Calculated properties

inward B diffusion step at the RuAl(110) surface terminated by Al and Ru, 1.3 B atoms/nm², from the lowest-energy site within 2.15 Å below the surface to the lowest-energy site at a depth of 2.15–4.3 Å
functional: RPBE + harmonic transition-state theory on rescaled rev-vdW-DF2 geometries and vibrations
remark: not checked against measurements
log₁₀(k/s⁻¹) at 200 °C: -1.2
log₁₀(k/s⁻¹) at 300 °C: 1.3
log₁₀(k/s⁻¹) at 400 °C: 3.1

outward diffusion of O at the Si-terminated PtSi(011) surface, axes b < a < c, 1.3 O atoms/nm², from its most stable site 2.37 to 4.73 Å deep to that up to 2.37 Å deep
functional: RPBE + harmonic transition-state theory on rescaled rev-vdW-DF2 geometries and vibrations
remark: not checked against measurements
log₁₀(k/s⁻¹) at 200 °C: 4.9
log₁₀(k/s⁻¹) at 300 °C: 6.3
log₁₀(k/s⁻¹) at 400 °C: 7.3

gas-phase reaction CF2C(OH)CHC(CF3)OH → CF2CCHC(CF3)O + H2O
functional: transition-state theory on ωB97M(2)//PBE0-D3(BJ) with Lindemann falloff
remark: the same calculation in ωB97M-V missed its lab check on main-group rates
log10 of the pressure-dependent rate constant in s⁻¹ at 300 °C and 100 Pa of N2: -3.6

ZnSnO3 glass, reaction Zn-O + H2 → Zn-H + H-O of one molecule with one Zn-O bond, single typical site, bond length 2.06 Å, first shell of target Zn: 5 O, of leaving O: 2 Sn and 2 Zn, angles to the bond at O: 104°, 109°, 110°
functional: transition-state theory on r2SCAN+rVV10
remark: not checked against measurements; a learned potential made the glass; may be several orders of magnitude too high; the search is unsure in glasses with a metal; reducing the cations instead may be far more favourable; the attacked bond doesn't fully break; a higher saddle may lie on the way; no tunnelling or back reaction
log₁₀ of the elementary-step rate constant in s⁻¹ once the molecule has reached the bond, at 25 °C: 0.0
log10(r/s⁻¹) for the per-bond rate r at 25 °C and an equilibrium gas pressure of 1 bar: -21.1

outward diffusion of Si at the Pt(111) surface, 2.1 Si atoms/nm², from its most stable site up to 2.15 Å deep to that on the surface
functional: r2SCAN+rVV10 + harmonic transition-state theory on rescaled rev-vdW-DF2 geometries and vibrations
remark: not checked against measurements; metastable, as a structure with a displaced host atom lies lower; a lower route may have been missed; a lower minimum on the inner side makes the barrier from there higher; the saddle leads to a state with a displaced host atom
log₁₀(k/s⁻¹) at 200 °C: 7.4
log₁₀(k/s⁻¹) at 300 °C: 8.4
log₁₀(k/s⁻¹) at 400 °C: 9.1

B out-diffusion at the Al-terminated (110) face of γ-TiAl, indices of the four-atom cell, 1.5 B atoms/nm², from its most stable site 2.15 to 5 Å deep to that up to 2.15 Å deep
functional: rev-vdW-DF2 + harmonic transition-state theory
remark: not checked against measurements; a whole plane shifted sideways, so it may depend on the slab's size
log₁₀(k/s⁻¹) at 200 °C: -7.6
log₁₀(k/s⁻¹) at 300 °C: -3.9
log₁₀(k/s⁻¹) at 400 °C: -1.4

inward diffusion of H at the Al-terminated θ-CuAl2(001) surface, 1.4 H atoms/nm², from its most stable site on the surface to that up to 2.15 Å deep, no tunneling
functional: BEEF-vdW + harmonic transition-state theory on rescaled rev-vdW-DF2 geometries and vibrations
remark: not checked against measurements
log₁₀(k/s⁻¹) at 200 °C: 2.7
log₁₀(k/s⁻¹) at 300 °C: 4.5
log₁₀(k/s⁻¹) at 400 °C: 5.7

SnO2 glass, reaction Sn-O + CH3OH → Sn-OCH3 + H-O of one molecule with one Sn-O bond, one site selected for a low-lying product, d(Sn–O) = 2.09 Å, ∠Sn–O–Sn = 106° and 124° involving this bond, attacked Sn with 6 O neighbors, leaving O with 3 Sn
functional: transition-state theory on r2SCAN+rVV10
remark: not checked against measurements; a learned potential made the glass; other bonds change too; may be several orders of magnitude too high; the search is unsure in glasses with a metal; includes the molecule's move from another atom, where it may react more easily; a higher saddle may lie on the way; no tunnelling or back reaction
log₁₀ of the elementary-step rate constant in s⁻¹ once the molecule has reached the bond, at 25 °C: -6.4

outward diffusion of S at the Si-terminated Mo3Si(110) surface, 1.5 S atoms/nm², from its most stable site 2.15 to 4.3 Å deep to that up to 2.15 Å deep
functional: RPBE + harmonic transition-state theory on rescaled rev-vdW-DF2 geometries and vibrations
remark: not checked against measurements; metastable, as a structure with a displaced host atom lies over 1 eV lower
log₁₀(k/s⁻¹) at 200 °C: 3.0
log₁₀(k/s⁻¹) at 300 °C: 4.7
log₁₀(k/s⁻¹) at 400 °C: 5.9

Al3O3N glass, reaction Al-O + HCl → Al-Cl + H-O of one molecule with one Al-O bond, single representative site, d(Al–O) = 1.76 Å, attacked Al coordination: 2 O + 2 N, leaving O coordination: 3 Al, ∠Al–O–Al = 93° and 137° to the breaking bond
functional: transition-state theory on r2SCAN+rVV10
remark: not checked against measurements; a learned potential made the glass; other bonds change too; may be several orders of magnitude too high; the search is unsure in glasses with a metal; the attacked bond doesn't fully break; no tunnelling or back reaction
log₁₀ of the elementary-step rate constant in s⁻¹ once the molecule has reached the bond, at 25 °C: 12.1
log10(r/s⁻¹) for the per-bond rate r at 25 °C and an equilibrium gas pressure of 1 bar: -57.4

H in-diffusion at the ferromagnetic Ni(111) surface, H coverage 14.7 nm⁻² (7 atoms/cell), the most weakly held adatom going from its lowest-energy surface site to its lowest-energy site at depth ≤2.15 Å, the rest remaining adsorbed, no tunneling
functional: rev-vdW-DF2 + harmonic transition-state theory
remark: not checked against measurements; the saddle leads to a state with another adatom moved
log₁₀(k/s⁻¹) at 200 °C: 5.2
log₁₀(k/s⁻¹) at 300 °C: 6.6
log₁₀(k/s⁻¹) at 400 °C: 7.6

InGaZnO4 glass, reaction Ga-O + H2O → Ga-OH + H-O of one molecule with one Ga-O bond, representative Ga–O bond of 1.87 Å, attacked Ga 5-coordinated by O, leaving O bonded to 1 Ga, 2 Zn and 1 In at 103°, 106° and 131° to the bond
functional: transition-state theory on r2SCAN+rVV10
remark: not checked against measurements; a learned potential made the glass; other bonds change too; the search is unsure in glasses with a metal; includes the molecule's move from another atom, where it may react more easily; rough, as the saddle's unstable mode wasn't resolved; the attacked bond doesn't fully break; no tunnelling or back reaction
log₁₀ of the elementary-step rate constant in s⁻¹ once the molecule has reached the bond, at 400 °C: 3.5
log₁₀ of the elementary-step rate constant in s⁻¹ once the molecule has reached the bond, at 900 °C: 7.3

outward diffusion of F at the Si/Ti-terminated Ti5Si3(0001) surface, 2.1 F atoms/nm², from its most stable site 2.15 to 4.3 Å deep to that up to 2.15 Å deep
functional: RPBE + harmonic transition-state theory on rescaled rev-vdW-DF2 geometries and vibrations
remark: not checked against measurements
log₁₀(k/s⁻¹) at 200 °C: -6.2
log₁₀(k/s⁻¹) at 300 °C: -2.9
log₁₀(k/s⁻¹) at 400 °C: -0.6

inward H diffusion at Mo(111), H at 1.9 at./nm², from its strongest binding site up to 2.15 Å under the surface to its strongest 2.15 to 4.3 Å under it, uncorrected for tunneling
functional: r2SCAN+rVV10 + harmonic transition-state theory on rescaled rev-vdW-DF2 geometries and vibrations
remark: the same calculation in rev-vdW-DF2 missed its lab check
log₁₀(k/s⁻¹) at 200 °C: 10.7
log₁₀(k/s⁻¹) at 300 °C: 11.1
log₁₀(k/s⁻¹) at 400 °C: 11.5

inward C diffusion at the C54 TiSi2(131) surface with Si/Ti termination, a < b < c axes, 1.4 C atoms/nm² coverage, out of the favoured surface site into the favoured site at most 2.15 Å below the surface
functional: RPBE + harmonic transition-state theory on rescaled rev-vdW-DF2 geometries and vibrations
remark: not checked against measurements; the highest saddle may be that of a move along the surface; rough, as the saddle is mainly a motion of other atoms; the saddle leads to a state with a displaced host atom
log₁₀(k/s⁻¹) at 200 °C: 6.2
log₁₀(k/s⁻¹) at 300 °C: 7.4
log₁₀(k/s⁻¹) at 400 °C: 8.2

oxygen ingress at the stepped (10-15) face of ruthenium, θ_O = 14.8 nm⁻² (15 atoms/cell), least-bound atom, IS: lowest subsurface minimum at depth ≤ 2.15 Å, FS: lowest minimum at depth 2.15–4.3 Å, rest of the adlayer still adsorbed
functional: BEEF-vdW + harmonic transition-state theory on rescaled rev-vdW-DF2 geometries and vibrations
remark: not checked against measurements
log₁₀(k/s⁻¹) at 200 °C: -13.6
log₁₀(k/s⁻¹) at 300 °C: -9.0
log₁₀(k/s⁻¹) at 400 °C: -5.7

amorphous Na2Si2O5, reaction Na-O + NH3 → Na-NH2 + H-O of one molecule with one Na-O bond, at one 2.27 Å bond picked for a low transition state, with the attacked Na bonded to 4 O, and the leaving O to 1 Si and 3 Na at angles of 88°, 120° and 139° to the bond
functional: transition-state theory on r2SCAN+rVV10
remark: not checked against measurements; a learned potential made the glass; other bonds change too; the search is unsure in glasses with a metal; rough, as the saddle's unstable mode wasn't resolved; a higher saddle may lie on the way; no tunnelling or back reaction
log₁₀ of the elementary-step rate constant in s⁻¹ once the molecule has reached the bond, at 400 °C: 4.3
log₁₀ of the elementary-step rate constant in s⁻¹ once the molecule has reached the bond, at 900 °C: 8.1

outward migration of nitrogen at Ti(0001), from the preferred subsurface site in the top 2.15 Å to the preferred adsorption site, at 1.9 N atoms per nm²
functional: rev-vdW-DF2 + harmonic transition-state theory
remark: this method missed its lab check; magnetic, but relaxed without spin
log₁₀(k/s⁻¹) at 200 °C: 1.5
log₁₀(k/s⁻¹) at 300 °C: 3.6
log₁₀(k/s⁻¹) at 400 °C: 5.0

inward N diffusion at Cu(100), 3 N adatoms per cell (5.1 per nm²), the least tightly bound one going from its lowest-energy adsorbed state to its lowest-energy absorbed state up to 2.15 Å deep, the rest staying on the surface
functional: rev-vdW-DF2 + harmonic transition-state theory
remark: not checked against measurements; metastable, as a structure with two adatoms bonded lies lower
log₁₀(k/s⁻¹) at 200 °C: -1.6
log₁₀(k/s⁻¹) at 300 °C: 1.0
log₁₀(k/s⁻¹) at 400 °C: 2.7

H diffusion into the Sc-terminated ScSi(010) surface, axes c < a < b, the most weakly bound atom of an adsorbed layer of 10.3 H atoms/nm² (6 per cell), with the others left on the surface, from its most stable site on the surface to that up to 2.15 Å deep, no tunneling
functional: r2SCAN+rVV10 + harmonic transition-state theory on rescaled rev-vdW-DF2 geometries and vibrations
remark: not checked against measurements
log₁₀(k/s⁻¹) at 200 °C: 1.4
log₁₀(k/s⁻¹) at 300 °C: 3.5
log₁₀(k/s⁻¹) at 400 °C: 4.9

outward diffusion of B at the Si-terminated MnP-type RhSi(011) surface, axes b < a < c, 1.3 B atoms/nm², from its most stable site up to 2.15 Å deep to that on the surface
functional: rev-vdW-DF2 + harmonic transition-state theory
remark: not checked against measurements; metastable, as a structure with a displaced host atom lies lower
log₁₀(k/s⁻¹) at 200 °C: 5.4
log₁₀(k/s⁻¹) at 300 °C: 6.7
log₁₀(k/s⁻¹) at 400 °C: 7.6

HfAl2O5 glass, reaction Hf-O + H2 → Hf-H + H-O of one molecule with one Hf-O bond, one representative scissile bond (2.11 Å), attacked Hf centre bound to 7 O, leaving-group O bound to 2 Al and 1 Hf at 100° and 101° to the scissile bond
functional: transition-state theory on r2SCAN+rVV10
remark: not checked against measurements; a learned potential made the glass; other bonds change too; the search is unsure in glasses with a metal; the attacked bond doesn't fully break; no tunnelling or back reaction
log₁₀ of the elementary-step rate constant in s⁻¹ once the molecule has reached the bond, at 400 °C: 0.3
log10(r/s⁻¹) for the per-bond rate r at 400 °C and an equilibrium gas pressure of 1 bar: -13.8
log₁₀ of the elementary-step rate constant in s⁻¹ once the molecule has reached the bond, at 900 °C: 5.4
log10(r/s⁻¹) for the per-bond rate r at 900 °C and an equilibrium gas pressure of 1 bar: -5.4

CaMgSi2O6 glass, reaction Ca-O + HF → Ca-F + H-O of one molecule with one Ca-O bond, bond length 2.36 Å (representative site), attacked Ca bonded to 6 O, leaving O bonded to 1 Si, 1 Mg and 1 Ca, angles to the bond 104° and 129°
functional: transition-state theory on r2SCAN+rVV10
remark: not checked against measurements; a learned potential made the glass; other bonds change too; the search is unsure in glasses with a metal; rough, as the saddle's unstable mode wasn't resolved; the attacked bond doesn't fully break; no tunnelling or back reaction
log₁₀ of the elementary-step rate constant in s⁻¹ once the molecule has reached the bond, at 400 °C: 6.4
log10(r/s⁻¹) for the per-bond rate r at 400 °C and an equilibrium gas pressure of 1 bar: 3.6
log₁₀ of the elementary-step rate constant in s⁻¹ once the molecule has reached the bond, at 900 °C: 9.1
log10(r/s⁻¹) for the per-bond rate r at 900 °C and an equilibrium gas pressure of 1 bar: 4.2

S diffusion into the Al-terminated Al3Ta(110) surface, areal density 1.4 S nm⁻², inward hop from the lowest-energy on-surface site to the lowest-energy site between 2.15 and 5 Å deep
functional: RPBE + harmonic transition-state theory on rescaled rev-vdW-DF2 geometries and vibrations
remark: not checked against measurements; the saddle leads to a state with a displaced host atom
log₁₀(k/s⁻¹) at 200 °C: -53.1
log₁₀(k/s⁻¹) at 300 °C: -41.6
log₁₀(k/s⁻¹) at 400 °C: -33.6